Simulation summary

- NaIn₂TiI₆ (P1): r²SCAN+U+rVV10 computed energy band gap 1.10 eV
- CaPtSi (Pnma): HSE computed energy band gap 0.00 eV
- Ba₂SrBi₂ (Cmc2₁): r²SCAN+rVV10 computed energy band gap 1.06 eV
- CsSb(SO₄)F₂ (Pna2₁): r²SCAN computed energy band gap 5.31 eV
- CsCd₂Zn₂As₃ (P4mm): HSE computed energy band gap 0.54 eV
- FrCr₃S₅ (C2/m): HSE computed energy band gap 2.00 eV
- CmSeI (Pmmn): HSE computed energy band gap 3.08 eV
- Fe₃IBr₇ (P1): HSE computed energy band gap 1.77 eV